At the r2SCAN+rVV10 level, 1,2,4-triazole adsorbed on Ru(0001), with a quarter layer of O in hcp hollows (2×2) (adsorbed without dissociation, 0.99/nm²) shows a net charge of the adsorbed species by Bader partitioning of 0.09 e and a ΔΦ of -0.54 eV.
According to HSE06 on r2SCAN+rVV10 geometries, orthorhombic Pca2_1 ZrO<sub>2</sub>:Ce with Ce on 12.5% of cation sites and the dopants put into adjacent cation planes in turn, the planes normal to the polar phase's c axis (lowest unconstrained ferroelectric switching pathway identified for 32 f.u., Zr<sub>28</sub>Ce<sub>4</sub>O<sub>64</sub> supercell, zero external stress) has a computed band gap (at the transition state) of 3.93 eV.
According to HSE06+rVV10 on r2SCAN+rVV10 geometries, one Ti atom on free-standing monolayer 1T-PtS2 with one S vacancy in the upper face (remark: the same calculation in r2SCAN+rVV10 missed its lab check; a lower state that displaces an atom of the sheet isn't counted) has an E<sub>sheet</sub> + E<sub>free</sub> atom − E<sub>sheet</sub>+atom at the most stable site of 5.73 eV.
At the PBEsol ΔSCF on r2SCAN geometries level, Sb on Si's site next to interstitial C in diamond cubic Si (Fd-3m) (charge -1, atom: Sb with 5 Si at 2.56 to 2.88 Å, part of the defect) (remark: such values missed their lab check, which had only other elements; one k-point can split like atoms by about 0.3 eV) shows a ΔE<sub>B</sub>(Sb 3d) relative to Sb_Si (q = +1) of -0.85 eV.